Calculated properties

the GaP0.9375Sb0.0625/Zn0.875Mg0.125S heterojunction on a (110) GaP0.9375Sb0.0625 substrate was studied in HSE06 + spin-orbit coupling (remark: this method failed a lab check: barrier for electrons), where its band offset CBM(Zn0.875Mg0.125S) − CBM(GaP0.9375Sb0.0625) equals -0.0534 eV.
Within HSE06 + spin-orbit coupling, the GaSb/Hg0.4375Mg0.5625Se heterojunction on a (110) GaSb substrate (remark: this method failed a lab check: barrier for electrons) is found to have a band offset CBM(Hg0.4375Mg0.5625Se) − CBM(GaSb) of -0.632 eV.
the In0.1875Ga0.8125As/In0.3125Al0.625Ga0.0625As0.375P0.625 heterojunction on a (001) In0.375Al0.625As substrate was studied in HSE06 + spin-orbit coupling, where its band offset CBM(In0.3125Al0.625Ga0.0625As0.375P0.625) − CBM(In0.1875Ga0.8125As) equals 0.445 eV, its band offset VBM(In0.1875Ga0.8125As) − VBM(In0.3125Al0.625Ga0.0625As0.375P0.625) equals 0.554 eV, its computed energy gap of In0.1875Ga0.8125As equals 0.780 eV and its computed energy gap of In0.3125Al0.625Ga0.0625As0.375P0.625 equals 1.78 eV.
the AlAs0.875P0.125/Al0.6875Ga0.3125As heterojunction on a (001) GaAs substrate was studied in HSE06 + spin-orbit coupling, where its band offset CBM(Al0.6875Ga0.3125As) − CBM(AlAs0.875P0.125) equals 0.219 eV, its band offset VBM(AlAs0.875P0.125) − VBM(Al0.6875Ga0.3125As) equals -0.238 eV, its computed energy gap of AlAs0.875P0.125 equals 1.97 eV and its computed energy gap of Al0.6875Ga0.3125As equals 1.95 eV.
the BaTiO3/SrTiO3 heterojunction on a (001) BaTiO3 substrate was studied in a dielectric-dependent hybrid + spin-orbit coupling (remark: this method failed a lab check: barrier for electrons), where its band offset CBM(SrTiO3) − CBM(BaTiO3) equals 0.163 eV.
Within HSE06 + spin-orbit coupling, the In0.9375Ga0.0625As/GaSb heterojunction on a (110) GaSb substrate is found to have a band offset CBM(GaSb) − CBM(In0.9375Ga0.0625As) of 0.955 eV, a band offset VBM(In0.9375Ga0.0625As) − VBM(GaSb) of -0.575 eV, a computed energy gap of In0.9375Ga0.0625As of 0.214 eV and a computed energy gap of GaSb of 0.593 eV.
Within a dielectric-dependent hybrid + spin-orbit coupling, Ba0.5Ca0.5ZrO3/Sr0.5Pb0.5HfO3 on KTa0.75Nb0.25O3(001) (remark: this method failed a lab check: barrier for electrons) is found to have a band offset CBM(Sr0.5Pb0.5HfO3) − CBM(Ba0.5Ca0.5ZrO3) of -0.446 eV.
Within HSE06 + spin-orbit coupling, the Si0.6875Ge0.21875Sn0.09375/Si0.25Ge0.75 heterojunction on a (001) Si0.25Ge0.75 substrate is found to have a band offset CBM(Si0.25Ge0.75) − CBM(Si0.6875Ge0.21875Sn0.09375) of 0.288 eV, a band offset VBM(Si0.6875Ge0.21875Sn0.09375) − VBM(Si0.25Ge0.75) of -0.194 eV, a computed energy gap of Si0.6875Ge0.21875Sn0.09375 of 0.831 eV and a computed energy gap of Si0.25Ge0.75 of 0.925 eV.
Within a dielectric-dependent hybrid + spin-orbit coupling, the KTaO3/Ca0.5Pb0.5SnO3 heterojunction on a (001) Ca0.5Pb0.5SnO3 substrate (remark: this method failed a lab check: barrier for electrons) is found to have a band offset CBM(Ca0.5Pb0.5SnO3) − CBM(KTaO3) of 0.333 eV.
the AlAs/AlAs0.875Sb0.125 heterojunction on a (001) AlAs0.6875Sb0.3125 substrate was studied in HSE06 + spin-orbit coupling, where its band offset CBM(AlAs0.875Sb0.125) − CBM(AlAs) equals 0.0593 eV, its band offset VBM(AlAs) − VBM(AlAs0.875Sb0.125) equals -0.167 eV, its computed energy gap of AlAs equals 1.74 eV and its computed energy gap of AlAs0.875Sb0.125 equals 1.63 eV.
Within HSE06 + spin-orbit coupling, GaSb/AlAs0.125Sb0.875 on InAs(110) is found to have a band offset CBM(AlAs0.125Sb0.875) − CBM(GaSb) of 0.338 eV, a band offset VBM(GaSb) − VBM(AlAs0.125Sb0.875) of 0.531 eV, a computed energy gap of GaSb of 0.619 eV and a computed energy gap of AlAs0.125Sb0.875 of 1.49 eV.
the β-Ga2O3/β-In0.25Ga1.75O3 heterojunction on a (001) β-In0.25Ga1.75O3 substrate was studied in a dielectric-dependent hybrid + spin-orbit coupling, where its band offset CBM(β-In0.25Ga1.75O3) − CBM(β-Ga2O3) equals -0.106 eV, its computed energy gap of β-Ga2O3 equals 4.80 eV and its computed energy gap of β-In0.25Ga1.75O3 equals 4.74 eV.
the KNbO3/Ba0.5Sr0.5Hf0.25Ti0.75O3 heterojunction on a (001) KNbO3 substrate was studied in a dielectric-dependent hybrid + spin-orbit coupling (remark: this method failed a lab check: barrier for electrons), where its band offset CBM(Ba0.5Sr0.5Hf0.25Ti0.75O3) − CBM(KNbO3) equals 0.678 eV.
the Al0.5625Ga0.4375Sb/In0.4375Al0.5625Sb heterojunction on a (001) GaSb substrate was studied in HSE06 + spin-orbit coupling, where its band offset CBM(In0.4375Al0.5625Sb) − CBM(Al0.5625Ga0.4375Sb) equals 0.0257 eV, its band offset VBM(Al0.5625Ga0.4375Sb) − VBM(In0.4375Al0.5625Sb) equals -0.120 eV, its computed energy gap of Al0.5625Ga0.4375Sb equals 1.23 eV and its computed energy gap of In0.4375Al0.5625Sb equals 1.14 eV.
GaSb/InAs0.9375Sb0.0625 on InAs(001) was studied in HSE06 + spin-orbit coupling, where its band offset CBM(InAs0.9375Sb0.0625) − CBM(GaSb) equals -0.900 eV, its band offset VBM(GaSb) − VBM(InAs0.9375Sb0.0625) equals 0.501 eV, its computed energy gap of GaSb equals 0.610 eV and its computed energy gap of InAs0.9375Sb0.0625 equals 0.212 eV.
Within HSE06 + spin-orbit coupling, the In0.5Al0.4375Ga0.0625As/In0.6875Al0.3125P heterojunction on a (001) InP substrate is found to have a band offset CBM(In0.6875Al0.3125P) − CBM(In0.5Al0.4375Ga0.0625As) of 0.280 eV, a band offset VBM(In0.5Al0.4375Ga0.0625As) − VBM(In0.6875Al0.3125P) of 0.251 eV, a computed energy gap of In0.5Al0.4375Ga0.0625As of 1.30 eV and a computed energy gap of In0.6875Al0.3125P of 1.83 eV.